Simulation summary

CaScMg2Au4 (No. 166); r²SCAN (remark: metallic, and in good metals electrons carry most of the heat); Pugh's ratio B/G 3.04; longitudinal elastic wave velocity (v_l) 3.34 km s⁻¹; transverse speed of sound 1.60 km s⁻¹; average speed of sound 1.80 km s⁻¹; Debye temperature 199 K; κ_ph,min 0.50 W/m·K
Ni2PdSe6 (C2/m); r2SCAN+rVV10 (remark: metallic, and in good metals electrons carry most of the heat); Pugh's ratio B/G 2.26; longitudinal elastic wave velocity (v_l) 3.78 km s⁻¹; transverse speed of sound 1.99 km s⁻¹; average speed of sound 2.23 km s⁻¹; Debye temperature 250 K; κ_ph,min 0.61 W/m·K
YRhZn3 (P21/m); r²SCAN (remark: metallic, and in good metals electrons carry most of the heat); Pugh's ratio B/G 2.98; longitudinal elastic wave velocity (v_l) 4.28 km s⁻¹; transverse speed of sound 2.06 km s⁻¹; average speed of sound 2.31 km s⁻¹; Debye temperature 268 K; κ_ph,min 0.71 W/m·K
Sr6Sn2N (P-3m1); r²SCAN; Pugh's ratio B/G 1.51; longitudinal elastic wave velocity (v_l) 3.62 km s⁻¹; transverse speed of sound 2.14 km s⁻¹; average speed of sound 2.37 km s⁻¹; Debye temperature 222 K; κ_ph,min 0.43 W/m·K
MgW4Ir5 (No. 123); r²SCAN (remark: metallic, and in good metals electrons carry most of the heat); Pugh's ratio B/G 1.70; longitudinal elastic wave velocity (v_l) 5.16 km s⁻¹; transverse speed of sound 2.97 km s⁻¹; average speed of sound 3.29 km s⁻¹; Debye temperature 398 K; κ_ph,min 1.0 W/m·K
CaAg2Al2 (P4/nmm); r²SCAN (remark: metallic, and in good metals electrons carry most of the heat); Pugh's ratio B/G 3.26; longitudinal elastic wave velocity (v_l) 4.43 km s⁻¹; transverse speed of sound 2.07 km s⁻¹; average speed of sound 2.33 km s⁻¹; Debye temperature 253 K; κ_ph,min 0.63 W/m·K
CrNi12Ga3 (P4/mmm); r²SCAN (remark: metallic, and in good metals electrons carry most of the heat); Pugh's ratio B/G 2.11; longitudinal elastic wave velocity (v_l) 6.03 km s⁻¹; transverse speed of sound 3.25 km s⁻¹; average speed of sound 3.63 km s⁻¹; Debye temperature 485 K; κ_ph,min 1.4 W/m·K
La2Ir2Ga (No. 71); r²SCAN (remark: metallic, and in good metals electrons carry most of the heat); Pugh's ratio B/G 4.11; longitudinal elastic wave velocity (v_l) 3.61 km s⁻¹; transverse speed of sound 1.55 km s⁻¹; average speed of sound 1.75 km s⁻¹; Debye temperature 185 K; κ_ph,min 0.47 W/m·K
Ba2AlNbO6 (Fm-3m); r²SCAN; Pugh's ratio B/G 1.67; longitudinal elastic wave velocity (v_l) 7.00 km s⁻¹; transverse speed of sound 4.04 km s⁻¹; average speed of sound 4.49 km s⁻¹; Debye temperature 573 K; κ_ph,min 1.5 W/m·K
LiSrMoF6 (No. 149); r2SCAN+U; Pugh's ratio B/G 2.69; longitudinal elastic wave velocity (v_l) 4.71 km s⁻¹; transverse speed of sound 2.35 km s⁻¹; average speed of sound 2.63 km s⁻¹; Debye temperature 322 K; κ_ph,min 0.88 W/m·K
BaAuAs (No. 194); r2SCAN+rVV10 (remark: metallic, and in good metals electrons carry most of the heat); Pugh's ratio B/G 1.68; longitudinal elastic wave velocity (v_l) 3.61 km s⁻¹; transverse speed of sound 2.08 km s⁻¹; average speed of sound 2.31 km s⁻¹; Debye temperature 229 K; κ_ph,min 0.48 W/m·K
MnNi12Sn3 (No. 123); r²SCAN (remark: metallic, and in good metals electrons carry most of the heat); Pugh's ratio B/G 2.15; longitudinal elastic wave velocity (v_l) 5.61 km s⁻¹; transverse speed of sound 3.01 km s⁻¹; average speed of sound 3.36 km s⁻¹; Debye temperature 434 K; κ_ph,min 1.2 W/m·K